Simulation summary

formula & symmetry & functional & result \\
\hline
ordered NaTa$_{0.5}$Nb$_{0.5}$O$_3$ & R3 & MACE-MPA-0+D3(BJ) (machine-learned potential) & modulus of rigidity (Hill average) 64.61 GPa; E$_{Hill}$ 165.5 GPa; elastic modulus C$_{11}$ 232.4 GPa; elastic modulus C$_{12}$ 82.01 GPa; elastic modulus C$_{13}$ 76.93 GPa; elastic modulus C$_{33}$ 199.0 GPa \\
Sb4S3Te3 & Cm & HSE06@PBE & theoretical electronic band gap 0.5 eV \\